Calculated properties

Q: What does r2SCAN give for Nb6RhC4 in Cmcm?
A: The states at the Fermi level is 0.40 per eV per atom.

Q: What does r2SCAN give for Ti$_4$Bi$_2$P in I4/mcm, No. 140?
A: The states at the Fermi level is 0.73 per eV per atom.

Task: estimate the r2SCAN result for Ba$_2$Pd$_3$Al$_9$ in C2/c, No. 15.
Answer: states at the Fermi level 0.22 per eV per atom

Task: estimate the r2SCAN result for Ni6SnSb in P4/mmm.
Answer: states at the Fermi level 0.45 per eV per atom